Simulation summary

Within HISS+SOC, ordered Rb0.5Li0.5AgSe (space group #12) is found to have a calculated Eg (direct) of 3.460 eV and a hole effective mass mh* harmonically averaged over directions of 0.798 m_0.
Within DD-RSH-CAM, As2S2Se (space group #160) (under biaxial strain of +1% in the (0001) plane, other dimensions fixed) is found to have a calculated Eg (direct) of 1.085 eV.
O4SnTi (space group #119) was studied in LDA, where its calculated Eg (direct) equals 2.616 eV.
Within r²SCAN0, ordered Ge0.5Si0.5O2 (space group #109) (-1.5% (001) biaxial strain) is found to have a calculated Eg (direct) of 6.780 eV.
Within HSE06+D3, CO2 (space group #62) (pressure: 1.5 GPa) is found to have a calculated Eg (direct) of 8.589 eV and a hole effective mass mh* harmonically averaged over directions of 3.408 m_0.
AlNbO4 (space group #18) (-0.5% (100) biaxial strain) was studied in HSE06, where its calculated Eg (direct) equals 4.117 eV.
Within HSE06, Li5O5P (space group #12) is found to have a calculated Eg (direct) of 5.706 eV.
Within SCAN, LaNaO8SSe (space group #156) is found to have a calculated Eg (direct) of 4.453 eV.
Within r²SCAN+D3(BJ), C8H10N2O6 (space group P1) is found to have a calculated Eg (direct) of 3.242 eV.
Within HSE06, ordered Al0.8Ga0.2P0.6As0.4 (space group #8) is found to have a calculated Eg (direct) of 1.925 eV.
Within LAK, Cu3Mg2O6Sb (space group #167) (-2.4% (10-10) biaxial strain) is found to have a calculated Eg (direct) of 1.752 eV.
MgO2Sn (space group #74) (lattice fixed to that of CdSnO2) was studied in evGW0@r²SCAN, where its calculated Eg (direct) equals 3.098 eV.